DFT results

* MnGe2Te4 (space group R-3m, No. 166): r2SCAN+U+rVV10 E_exf per unit area 21.5 meV/Å^2, exfoliation energy E_exf (dispersion term omitted) 6 meV/Å^2
* Li5Sr3Cd2 (space group Cmmm, No. 65): r2SCAN+rVV10 ρ 2.83 g/cm³, energy above the lowest-energy combination of other phases 44 meV per atom, cohesive energy 1.75 eV per atom, D(EF) 0.49 per eV per atom
* SrIrGa3(110) surface (space group Cmcm, No. 63): PET-MAD, on structures that it relaxed and DFT didn't (remark: on (110), next to Ga, Ir and Sr) MLIP activation barrier Ea for H2 dissociation from the gas phase at MLIP-optimized geometries 0.83 eV, transition-state energy for H2 dissociation (MLIP energies and geometries) 0.83 eV
* Bi2(SeO3)2(SeO4) (space group C2/c, No. 15), (31-1) surface: r2SCAN meta-GGA surface energy σ 0.31 J m-2
* Ti2Mn3Si (space group P63/mmc, No. 194): r2SCAN meta-GGA average formation energy E_f for a vacancy set 2.30 eV
* Pt4Ag(0001) surface (space group R-3m, No. 166): RPBE (remark: on the Pt side of (0001), next to Pt) dissociative chemisorption energy of H2 with fragments on neighbouring sites at the RPBE level -0.57 eV
* Na2MgBr2Cl2 (space group Pbam): r2SCAN+rVV10 shallow-donor binding energy in the hydrogenic effective-mass approximation 182.3 meV, orbit radius of a donor electron in the hydrogenic model 6.8 angstrom, static dielectric constant for point-charge screening 6.3
* FeIrO4 (space group I41md, No. 109): r2SCAN+rVV10 bulk modulus B 229 GPa
* TlAgHgSe3 (space group Cm, No. 8): r2SCAN+rVV10 formation energy from the elements -0.21 eV per atom
* RbCoNiAl9 (space group P-6m2): r2SCAN meta-GGA RMS Fermi velocity vF,rms 8.30 10⁵ m/s, Drude plasma frequency for E ∥ a 2.58 eV, b-axis plasma energy ħω_p 2.58 eV, c-axis plasma frequency 4.45 eV
* Sc2Mg3Hg3 (space group R3m, No. 160): r2SCAN meta-GGA net magnetization 0.00 Bohr magnetons per atom
* Ag3PdF6 (space group P21/c): r2SCAN meta-GGA bulk modulus B 64 GPa
* dipalladium silicide (Pd2Si) (space group I4/mmm, No. 139), (100) surface: r2SCAN meta-GGA surface energy σ 1.29 J m-2
* Ca2InN (space group Cmcm, No. 63): r2SCAN+rVV10 crystal elongation from the Wulff construction 1.03, degree of flatness of the equilibrium particle shape 1.007, percentage of total facet area from the dominant form in the equilibrium morphology 49 %, surface energy weighted by Wulff facet area fractions 0.84 J m-2, formation energy of a 5-nanometer particle -0.714 eV per atom, particle sphericity from the Wulff construction 0.89
* FeNbS3 (space group P21/m): r2SCAN+rVV10 shear modulus 25 GPa, E-modulus 61 GPa
* CaAl3 (space group P63/mmc, No. 194): r2SCAN meta-GGA transport spin polarisation Pt (negative for minority spin) 0.00 %, lowest Drude plasma frequency in any crystal direction 5.25 eV, largest principal value of the plasma frequency tensor 7.13 eV, ρλ product 11.4 10⁻¹⁶ Ω m², ρλ along the best axis 8.7 10⁻¹⁶ Ω m², ρλ figure of merit along the least favorable axis 13.5 10⁻¹⁶ Ω m²